[r2SCAN+rVV10] free-standing 2H-WSe2 monolayer with Pt at the W site (remark: such values missed their lab check): transition level above valence band (+1/0) = 0.20 eV, transition level below conduction band (+1/0) = 1.50 eV, transition level relative to the vacuum level (+1/0) = -5.14 eV, transition level above valence band (0/-1) = 1.15 eV, transition level below conduction band (0/-1) = 0.55 eV, transition level relative to the vacuum level (0/-1) = -4.19 eV